DFT results

r²SCAN on HSE06 geometries predicts that a complex of F at the O position and Y at the Hf position in hafnon (hafnium(IV) silicate) (charge -1, spin 1/2, about Cs symmetry, nucleus: Y with 7 O at 2.20 to 2.37 Å and 1 F at 2.34 Å, part of the defect, 4.19 Å from the atom with the most spin) (remark: this charge is never the stable one; the isotropic part lacks core polarization) has an A_iso(⁸⁹Y) of -0.04 MHz and an anisotropic ⁸⁹Y hyperfine parameter b (A∥ = a + 2b) of -0.02 MHz.
HSE06 hybrid DFT gives Ge on Y's site next to interstitial O in cubic Y2O3 (Ia-3) (charge +2, spin 1/2, on the Y site with 6 O at a mean 2.28 Å, about C1 symmetry, nucleus: Y with 6 O at 2.21 to 2.41 Å, 2.33 Å from the atom with the most spin) (remark: the isotropic part lacks core polarization) an A_iso(⁸⁹Y) of 5.36 MHz and an anisotropic ⁸⁹Y hyperfine parameter b (A∥ = a + 2b) of 0.18 MHz.
PBEsol on HSE06 geometries gives Y at the Hf position in hafnium(IV) oxide (HfO2) (Pca2_1) (charge 0, spin 1/2, about C1 symmetry, nucleus: Y with 7 O at 2.15 to 2.43 Å, part of the defect, 4.67 Å from the atom with the most spin) (remark: a lower, rearranged state exists; the defect's images may have set the spin's place; the electron may be partly the host's own; the isotropic part lacks core polarization) an A_iso(⁸⁹Y) of -1.16 MHz and an anisotropic ⁸⁹Y hyperfine parameter b (A∥ = a + 2b) of -1.67 MHz.
r²SCAN on HSE06 geometries gives a complex of C at the O position and Y at the Hf position in ordered Hf0.5Zr0.5O2 (Pc) (polar orthorhombic phase, Hf and Zr in alternate (001) planes, charge 0, spin 1/2, on the O site with 2 Hf and 2 Zr at a mean 2.19 Å, about C1 symmetry, nucleus: Y with 7 O at 2.16 to 3.02 Å and 1 C at 2.61 Å, part of the defect, 2.61 Å from the atom with the most spin) (remark: this charge is never the stable one; the isotropic part lacks core polarization) an A_iso(⁸⁹Y) of -10.0 MHz and an anisotropic ⁸⁹Y hyperfine parameter b (A∥ = a + 2b) of -2.90 MHz.
r²SCAN on HSE06 geometries predicts that Y at the Zr position in monoclinic zirconium(IV) oxide (charge 0, spin 1/2, about C1 symmetry, nucleus: Y with 7 O at 2.17 to 2.37 Å, part of the defect, 2.37 Å from the atom with the most spin) (remark: a lower, rearranged state exists; the isotropic part lacks core polarization) has an A_iso(⁸⁹Y) of 3.35 MHz and an anisotropic ⁸⁹Y hyperfine parameter b (A∥ = a + 2b) of 0.11 MHz.
HSE06 hybrid DFT predicts that a complex of Y at the La position and Y at the La position in A-type lanthanum sesquioxide (charge +1, spin 1/2, about Cs symmetry, nucleus: Y with 7 O at 2.22 to 2.89 Å, part of the defect, 2.56 Å from the atom with the most spin, mean of 2 alike) (remark: the isotropic part lacks core polarization) has an A_iso(⁸⁹Y) of 9.35 MHz and an anisotropic ⁸⁹Y hyperfine parameter b (A∥ = a + 2b) of 0.34 MHz.
PBEsol on HSE06 geometries predicts that a complex of O at the N position and Y at the Al position in aluminium nitride (AlN) (charge 0, spin 1/2, about C1 symmetry, nucleus: Y with 4 N at 2.14 to 2.92 Å and 1 O at 2.22 Å, part of the defect, 2.99 Å from the atom with the most spin) (remark: this charge is never the stable one; the isotropic part lacks core polarization) has an A_iso(⁸⁹Y) of -69.2 MHz and an anisotropic ⁸⁹Y hyperfine parameter b (A∥ = a + 2b) of -9.51 MHz.
DD-PBE0 on HSE06 geometries predicts that a complex of Y at the Al position and Zn at the Al position in alpha-aluminum(III) oxide (charge +1, spin 1, about C1 symmetry, nucleus: Y with 8 O at 2.07 to 3.03 Å, part of the defect, 3.09 Å from the atom with the most spin) (remark: the isotropic part lacks core polarization) has an A_iso(⁸⁹Y) of -5.38 MHz and an anisotropic ⁸⁹Y hyperfine parameter b (A∥ = a + 2b) of -1.39 MHz.
r²SCAN on HSE06 geometries predicts that a complex of Y at the Zr position and Y at the Zr position in zirconium(IV) silicate (ZrSiO4) (I4_1/amd) (charge -1, spin 1/2, about Cs symmetry, nucleus: Y with 8 O at 2.17 to 2.39 Å, part of the defect, 2.34 Å from the atom with the most spin) (remark: the isotropic part lacks core polarization) has an A_iso(⁸⁹Y) of 3.53 MHz and an anisotropic ⁸⁹Y hyperfine parameter b (A∥ = a + 2b) of 0.12 MHz.